Calculated properties

KScO2 (R-3m), O vacancy
functional: r2SCAN with HSE06 band edges
remark: further charges may be stable
unpaired electrons (charge +2): 0.00
unpaired electrons (charge +1): 1
unpaired electrons (charge 0): 0.00

double perovskite Sr2NdTaO6, strontium vacancy
functional: r2SCAN with HSE06 band edges
unpaired electrons (charge +1): 1
unpaired electrons (charge 0): 0.00
unpaired electrons (charge -1): 1
unpaired electrons (charge -2): 0.00

wurtzite-stannite Cu2ZnGeS4 (Pmn21), Sb on Ge's site
functional: r2SCAN with HSE06 band edges
unpaired electrons (charge +1): 0.00
unpaired electrons (charge 0): 1
unpaired electrons (charge -1): 0.00

orthorhombic ordered Hg0.25Zn0.75Te (Pmn21), zinc interstitial
functional: r2SCAN+rVV10 with HSE06 band edges
remark: further charges may be stable
unpaired electrons (charge +2): 0.00
unpaired electrons (charge +1): 1
unpaired electrons (charge 0): 0.00